DFT results

Q: What does DFT-HSE06 give for a neutral W-on-V antisite in V4W5 [I4/mmm] (27-atom cell, W-rich) (remark: doubtful: it includes the strain energy of another functional's geometry)?
A: The energy of formation is -0.33 eV.

Task: estimate the DFT-HSE06 result for neutral gold on the palladium site in Pd2Au3In3 [P31m, no. 157] (24-atom simulation cell, with respect to the elemental phases) (remark: doubtful: it includes the strain energy of another functional's geometry).
Answer: energy of formation 1.32 eV

Q: What does DFT-r2SCAN give for neutral lanthanum on the zirconium site in LaZrTaN3 [P21/m, no. 11] (24-atom simulation cell, with respect to the elemental phases)?
A: The energy of formation is 1.97 eV.

Task: estimate the DFT-HSE06 result for neutral gold on the platinum site (site 2 of 2) in Pt4AuZn10 [C2/m, no. 12] (45-atom simulation cell, with respect to the elemental phases) (remark: doubtful: it includes the strain energy of another functional's geometry).
Answer: energy of formation 0.98 eV

Q: What does DFT-HSE06 give for neutral tantalum on the aluminum site in TiTa5Al2C4 [P-3m1, no. 164] (48-atom simulation cell, with respect to the elemental phases) (remark: doubtful: it includes the strain energy of another functional's geometry)?
A: The energy of formation is 1.29 eV.

Q: What does DFT (LDA) give for a neutral vacant sulfur site (next to 1 Ag, 1 Sc and 2 Zr) in ScAgZrS4 [Imma, no. 74] (28-atom simulation cell, with respect to the elemental phases) (remark: doubtful: it includes the strain energy of another functional's geometry)?
A: The energy of formation is 3.86 eV.

Task: estimate the DFT-HSE06 result for a neutral Ga vacancy in Ti2GaC [R-3m] (64-atom cell, from the pure elements) (remark: doubtful: it includes the strain energy of another functional's geometry).
Answer: energy of formation 2.33 eV

Q: What does DFT-r2SCAN give for a neutral vacant indium site (12-fold site) in CaPdIn5 [P4/mmm, no. 123] (28-atom simulation cell, with respect to the elemental phases)?
A: The energy of formation is 0.98 eV.

Q: What does DFT-r2SCAN give for neutral lanthanum on the zinc site in LaNi4Zn2 [I4/mmm, no. 139] (28-atom simulation cell, with respect to the elemental phases)?
A: The energy of formation is 1.65 eV.

Task: estimate the r²SCAN+SOC result for a neutral S vacancy (next to 2 Al, 1 Cd and 1 Cu) in CuCdAlS3 [Cm] (36-atom cell, from the pure elements) (remark: doubtful: it includes the strain energy of another functional's geometry).
Answer: energy of formation 3.90 eV

Task: estimate the DFT-PBEsol result for a neutral Pt-on-Ir antisite in Sc4IrPt2Zn [R-3m] (32-atom cell, from the pure elements).
Answer: energy of formation -0.40 eV

Task: estimate the GAM result for a neutral In-on-Mg antisite (site 1 of 2) in BaMg4In8 [C2/m] (26-atom cell, from the pure elements) (remark: doubtful: it includes the strain energy of another functional's geometry).
Answer: energy of formation 0.36 eV

Q: What does N12 give for a neutral vacant ruthenium site (site 4 of 4) in Ru6CoCuAl8 [P4/mmm, no. 123] (32-atom simulation cell, with respect to the elemental phases)?
A: The energy of formation is 1.38 eV.

Q: What does DFT-PBEsol give for neutral indium on the magnesium site (next to 1 Ga, 7 In and 4 Mg) in Mg4In3Ga2 [C2/m, no. 12] (36-atom simulation cell, with respect to the elemental phases)?
A: The energy of formation is 0.29 eV.

Q: What does DFT (LDA) give for a neutral S vacancy (site 2 of 2) in Zn7S4Se3 [R3] (28-atom cell, from the pure elements) (remark: doubtful: it includes the strain energy of another functional's geometry)?
A: The energy of formation is 4.40 eV.

Q: What does HSE06+D3(BJ) give for neutral zirconium on the titanium site (site 2 of 2) in ZrTi2Sn2S10 [P3m1, no. 156] (45-atom simulation cell, with respect to the elemental phases) (remark: doubtful: it includes the strain energy of another functional's geometry)?
A: The energy of formation is -1.18 eV.